Simulation summary

1. FrCsTiCl$_6$ [No. 216]: BEEF-vdW shear sound speed (polycrystalline) 1.172 km s⁻¹, elastic-constant Debye temperature T$_D$ 120.2 K
2. Al$_2$BPAs$_2$ [No. 156]: PBEsol shear sound speed (polycrystalline) 3.572 km s⁻¹, elastic-constant Debye temperature T$_D$ 443.6 K
3. Ba$_3$CaSn$_2$Bi$_2$ [No. 69]: PBEsol shear sound speed (polycrystalline) 1.723 km s⁻¹, elastic-constant Debye temperature T$_D$ 175.8 K
4. KGaGeSe$_3$S [No. 1]: HSE06 shear sound speed (polycrystalline) 1.800 km s⁻¹, elastic-constant Debye temperature T$_D$ 193.1 K
5. Zn$_2$AlIn$_3$O$_8$ [No. 166]: SevenNet-0 (machine-learned potential) shear sound speed (polycrystalline) 3.037 km s⁻¹, elastic-constant Debye temperature T$_D$ 438.0 K
6. AgF2H [P63/mmc]: PBEsol (remark: doubtful: two programs disagree under PBEsol) shear sound speed (polycrystalline) 0.761 km s⁻¹, elastic-constant Debye temperature T$_D$ 107.9 K
7. Na$_3$LiCu$_4$S$_4$ [No. 12]: PET-OMat-S+D3(BJ) (machine-learned potential) shear sound speed (polycrystalline) 2.823 km s⁻¹, elastic-constant Debye temperature T$_D$ 370.9 K
8. Al$_7$AsSb$_6$ [No. 160]: PBEsol shear sound speed (polycrystalline) 2.673 km s⁻¹, elastic-constant Debye temperature T$_D$ 290.8 K
9. AgZnAlSe$_3$ [No. 8]: PBEsol shear sound speed (polycrystalline) 2.039 km s⁻¹, elastic-constant Debye temperature T$_D$ 238.1 K
10. K$_3$La$_3$S$_3$Te$_2$Se [No. 8]: MACE-MPA-0 (machine-learned potential) shear sound speed (polycrystalline) 2.093 km s⁻¹, elastic-constant Debye temperature T$_D$ 214.4 K
11. Zn$_3$Se$_2$Te [No. 44]: LDA shear sound speed (polycrystalline) 2.260 km s⁻¹, elastic-constant Debye temperature T$_D$ 263.5 K
12. Ag$_2$InGaTeSe$_3$ [No. 1]: PBEsol shear sound speed (polycrystalline) 1.658 km s⁻¹, elastic-constant Debye temperature T$_D$ 185.1 K
13. Au$_4$Se$_4$Br$_3$Cl [No. 1]: rVV10 shear sound speed (polycrystalline) 1.183 km s⁻¹, elastic-constant Debye temperature T$_D$ 129.8 K
14. Li$_2$PdCu$_9$ [No. 164]: PET-OMat-S (machine-learned potential) shear sound speed (polycrystalline) 2.222 km s⁻¹, elastic-constant Debye temperature T$_D$ 322.7 K
15. NbZn$_2$ [No. 139]: HSE06 shear sound speed (polycrystalline) 2.917 km s⁻¹, elastic-constant Debye temperature T$_D$ 388.4 K
16. Sr$_2$ZnO$_3$ [No. 71]: PBEsol shear sound speed (polycrystalline) 3.044 km s⁻¹, elastic-constant Debye temperature T$_D$ 412.9 K
17. Al$_4$PAs$_3$ [No. 115]: PBEsol shear sound speed (polycrystalline) 3.474 km s⁻¹, elastic-constant Debye temperature T$_D$ 409.2 K
18. Ti3Mo2WGe2Si [Amm2]: MACE-MPA-0 (machine-learned potential) shear sound speed (polycrystalline) 3.284 km s⁻¹, elastic-constant Debye temperature T$_D$ 437.3 K
19. Cd2Hg2SSeTe2 [Amm2]: PBEsol shear sound speed (polycrystalline) 1.408 km s⁻¹, elastic-constant Debye temperature T$_D$ 151.5 K
20. Cs$_4$K$_3$RbTe$_4$ [No. 215]: PBEsol shear sound speed (polycrystalline) 1.161 km s⁻¹, elastic-constant Debye temperature T$_D$ 104.2 K
21. Rb$_2$Fe$_3$IrAs$_4$ [No. 21]: PET-OMat-S (machine-learned potential) shear sound speed (polycrystalline) 1.901 km s⁻¹, elastic-constant Debye temperature T$_D$ 225.8 K
22. Sc$_4$InN$_5$ [No. 71]: PBEsol shear sound speed (polycrystalline) 5.185 km s⁻¹, elastic-constant Debye temperature T$_D$ 757.1 K
23. Ta4CuNi2 [Cmmm]: SevenNet-l3i5 (machine-learned potential) shear sound speed (polycrystalline) 2.090 km s⁻¹, elastic-constant Debye temperature T$_D$ 284.4 K
24. Na2TiCrTe4 [P2/m]: PBEsol shear sound speed (polycrystalline) 1.957 km s⁻¹, elastic-constant Debye temperature T$_D$ 219.6 K